| Crystal | Space group | Case | Method | Remark | Minimum anti-site pair energy [eV] |
|---|---|---|---|---|---|
| Sr4Bi2O | I4/mmm | elements: metals | r2SCAN | - | 6.49 |
| Fe5Al6 | Immm | - | r2SCAN | - | 0.77 |
| SbTeSe | C2/m | - | r²SCAN+rVV10 | - | 0.87 |
| BaAl2C2 | I4/mmm | elements: metals | r2SCAN | another defect is cheaper | 8.56 |
| KIrTe2 | R-3m | elements: metals | r²SCAN+rVV10 | - | 3.49 |
| In3AsP2 | Cc | - | r²SCAN+rVV10 | - | 3.18 |
| Mn9Rh2Te9 | P-3 | elements: metals | r2SCAN | another defect is cheaper | 0.98 |
| CaFe2Al3 | P6/mmm | elements: metals | r2SCAN | - | 0.97 |
| CsAgZrS3 | Cmcm | elements: metals | r²SCAN+rVV10 | - | 0.90 |
| PtGeTe | P213 | elements: metals | r²SCAN+rVV10 | - | 0.58 |
| Sr2Nd2O5 | R-3m | elements: metals | r2SCAN | - | 0.57 |
| CoFe2O4 | P4_122 | elements: metals | r²SCAN+U | - | 0.12 |
| CsSc3Te5 | C2/m | elements: metals | r²SCAN+rVV10 | - | 3.59 |
| CsPt2Te3 | R-3m | elements: metals | r²SCAN+rVV10 | - | 2.94 |
| FeCo4Ni5 | Cmmm | elements: metals | r2SCAN | - | 0.04 |
| Ge4TeSe3 | P6_3mc | elements: metals | r²SCAN+rVV10 | - | 1.70 |
| TlCrGeSeS3 | P-1 | - | r2SCAN | - | 1.88 |
| α-ThSi2-type LaSi2 | - | elements: metals | r2SCAN | - | 5.46 |
| Nb16Co15Ge16 | Pmm2 | - | r2SCAN | - | 3.23 |
| BaAg2SiS4 | I-42m | elements: metals | HSE06 | - | 1.58 |
| full-Heusler Ru2TiGe | - | - | r2SCAN | - | 1.57 |
| OsSiS | Pmn2_1 | elements: metals | r²SCAN+rVV10 | - | 4.60 |
| famatinite-type Cu3AsSe4 | - | - | r2SCAN | - | 1.18 |
| PtSnTe | Pca2_1 | elements: metals | r2SCAN | - | 0.70 |